Calculations on gaseous InH(NEtMe) (name: (ethylmethylamido)hydridoindium) with binary-encounter-Bethe (BEB) theory on Hartree-Fock orbitals with an ωB97M-V threshold (remark: not checked against measurements) yield an electron collisional ionisation rate coefficient in a Maxwellian plasma with kT_e = 2 eV of 7.6e-16 m³/s, an electron collisional ionisation rate coefficient in a Maxwellian plasma with kT_e = 3 eV of 4.5e-15 m³/s, an electron collisional ionisation rate coefficient in a Maxwellian plasma with kT_e = 5 eV of 2.4e-14 m³/s and an electron collisional ionisation rate coefficient in a Maxwellian plasma with kT_e = 10 eV of 1.1e-13 m³/s.

With binary-encounter-Bethe (BEB) theory on Hartree-Fock orbitals with an ωB97M-V threshold, we obtain for gaseous SiMe3(OCH2CF3) (name: trimethyl(2,2,2-trifluoroethoxy)silane) (remark: not checked against measurements) an electron collisional ionisation rate coefficient in a Maxwellian plasma with kT_e = 2 eV of 1.9e-16 m³/s, an electron collisional ionisation rate coefficient in a Maxwellian plasma with kT_e = 3 eV of 1.9e-15 m³/s, an electron collisional ionisation rate coefficient in a Maxwellian plasma with kT_e = 5 eV of 1.6e-14 m³/s and an electron collisional ionisation rate coefficient in a Maxwellian plasma with kT_e = 10 eV of 1e-13 m³/s.

Calculations on gaseous Al(CH2tBu)Cl2 (name: dichloro(neopentyl)aluminium) with binary-encounter-Bethe (BEB) theory on Hartree-Fock orbitals with an ωB97M-V threshold (remark: not checked against measurements) yield an electron collisional ionisation rate coefficient in a Maxwellian plasma with kT_e = 2 eV of 3e-16 m³/s, an electron collisional ionisation rate coefficient in a Maxwellian plasma with kT_e = 3 eV of 3.1e-15 m³/s, an electron collisional ionisation rate coefficient in a Maxwellian plasma with kT_e = 5 eV of 2.4e-14 m³/s and an electron collisional ionisation rate coefficient in a Maxwellian plasma with kT_e = 10 eV of 1.4e-13 m³/s.

With binary-encounter-Bethe (BEB) theory on Hartree-Fock orbitals with an ωB97M-V threshold, we obtain for gaseous SiH3(NsBu2) (name: (di-sec-butylamino)silane (DSBAS)) (remark: not checked against measurements) an electron collisional ionisation rate coefficient in a Maxwellian plasma with kT_e = 2 eV of 5.9e-16 m³/s, an electron collisional ionisation rate coefficient in a Maxwellian plasma with kT_e = 3 eV of 4.6e-15 m³/s, an electron collisional ionisation rate coefficient in a Maxwellian plasma with kT_e = 5 eV of 3.1e-14 m³/s and an electron collisional ionisation rate coefficient in a Maxwellian plasma with kT_e = 10 eV of 1.7e-13 m³/s.

Calculations on gaseous B(OiPr)2 (name: diisopropoxoboron) with binary-encounter-Bethe (BEB) theory on Hartree-Fock orbitals with an ωB97M-V threshold (remark: not checked against measurements) yield an electron collisional ionisation rate coefficient in a Maxwellian plasma with kT_e = 2 eV of 4.6e-16 m³/s, an electron collisional ionisation rate coefficient in a Maxwellian plasma with kT_e = 3 eV of 3.2e-15 m³/s, an electron collisional ionisation rate coefficient in a Maxwellian plasma with kT_e = 5 eV of 2.1e-14 m³/s and an electron collisional ionisation rate coefficient in a Maxwellian plasma with kT_e = 10 eV of 1.2e-13 m³/s.

With binary-encounter-Bethe (BEB) theory on Hartree-Fock orbitals with an ωB97M-V threshold, we obtain for gaseous SiCpCl3 (name: trichloro(cyclopentadienyl)silane) (remark: not checked against measurements) an electron collisional ionisation rate coefficient in a Maxwellian plasma with kT_e = 2 eV of 4.9e-16 m³/s, an electron collisional ionisation rate coefficient in a Maxwellian plasma with kT_e = 3 eV of 3.9e-15 m³/s, an electron collisional ionisation rate coefficient in a Maxwellian plasma with kT_e = 5 eV of 2.7e-14 m³/s and an electron collisional ionisation rate coefficient in a Maxwellian plasma with kT_e = 10 eV of 1.4e-13 m³/s.

With binary-encounter-Bethe (BEB) theory on Hartree-Fock orbitals with an ωB97M-V threshold, we obtain for gaseous Ru(allyl)(cod) (name: (allyl)(1,5-cyclooctadiene)ruthenium) (remark: not checked against measurements; Hartree-Fock's electronic state may differ from DFT's) an electron collisional ionisation rate coefficient in a Maxwellian plasma with kT_e = 2 eV of 1.5e-15 m³/s, an electron collisional ionisation rate coefficient in a Maxwellian plasma with kT_e = 3 eV of 9.1e-15 m³/s, an electron collisional ionisation rate coefficient in a Maxwellian plasma with kT_e = 5 eV of 5e-14 m³/s and an electron collisional ionisation rate coefficient in a Maxwellian plasma with kT_e = 10 eV of 2.4e-13 m³/s.

Calculations on gaseous LaCl2(OMe) (name: dichloro(methoxo)lanthanum) with binary-encounter-Bethe (BEB) theory on Hartree-Fock orbitals with an ωB97M-V threshold (remark: not checked against measurements; Hartree-Fock's electronic state may differ from DFT's) yield an electron collisional ionisation rate coefficient in a Maxwellian plasma with kT_e = 2 eV of 3.3e-16 m³/s, an electron collisional ionisation rate coefficient in a Maxwellian plasma with kT_e = 3 eV of 3.1e-15 m³/s, an electron collisional ionisation rate coefficient in a Maxwellian plasma with kT_e = 5 eV of 2.1e-14 m³/s and an electron collisional ionisation rate coefficient in a Maxwellian plasma with kT_e = 10 eV of 1.1e-13 m³/s.

With binary-encounter-Bethe (BEB) theory on Hartree-Fock orbitals with an ωB97M-V threshold, we obtain for gaseous OsBr3 (name: osmium tribromide) (remark: not checked against measurements; Hartree-Fock's electronic state may differ from DFT's) an electron collisional ionisation rate coefficient in a Maxwellian plasma with kT_e = 2 eV of 4e-16 m³/s, an electron collisional ionisation rate coefficient in a Maxwellian plasma with kT_e = 3 eV of 3.5e-15 m³/s, an electron collisional ionisation rate coefficient in a Maxwellian plasma with kT_e = 5 eV of 2.4e-14 m³/s and an electron collisional ionisation rate coefficient in a Maxwellian plasma with kT_e = 10 eV of 1.2e-13 m³/s.

With binary-encounter-Bethe (BEB) theory on Hartree-Fock orbitals with an ωB97M-V threshold, we obtain for gaseous SiH(NHtBu) (name: (tert-butylamido)hydridosilicon) (remark: not checked against measurements) an electron collisional ionisation rate coefficient in a Maxwellian plasma with kT_e = 2 eV of 6.6e-16 m³/s, an electron collisional ionisation rate coefficient in a Maxwellian plasma with kT_e = 3 eV of 4.3e-15 m³/s, an electron collisional ionisation rate coefficient in a Maxwellian plasma with kT_e = 5 eV of 2.5e-14 m³/s and an electron collisional ionisation rate coefficient in a Maxwellian plasma with kT_e = 10 eV of 1.2e-13 m³/s.

With binary-encounter-Bethe (BEB) theory on Hartree-Fock orbitals with an ωB97M-V threshold, we obtain for gaseous RhCp(NCMe) (name: (acetonitrile)(cyclopentadienyl)rhodium) (remark: not checked against measurements; Hartree-Fock's electronic state may differ from DFT's) an electron collisional ionisation rate coefficient in a Maxwellian plasma with kT_e = 2 eV of 2.3e-15 m³/s, an electron collisional ionisation rate coefficient in a Maxwellian plasma with kT_e = 3 eV of 1.1e-14 m³/s, an electron collisional ionisation rate coefficient in a Maxwellian plasma with kT_e = 5 eV of 4.7e-14 m³/s and an electron collisional ionisation rate coefficient in a Maxwellian plasma with kT_e = 10 eV of 1.9e-13 m³/s.

Calculations on gaseous GaMe2(OEt) (name: ethoxodimethylgallium) with binary-encounter-Bethe (BEB) theory on Hartree-Fock orbitals with an ωB97M-V threshold (remark: not checked against measurements) yield an electron collisional ionisation rate coefficient in a Maxwellian plasma with kT_e = 2 eV of 2.7e-16 m³/s, an electron collisional ionisation rate coefficient in a Maxwellian plasma with kT_e = 3 eV of 2.4e-15 m³/s, an electron collisional ionisation rate coefficient in a Maxwellian plasma with kT_e = 5 eV of 1.7e-14 m³/s and an electron collisional ionisation rate coefficient in a Maxwellian plasma with kT_e = 10 eV of 9.8e-14 m³/s.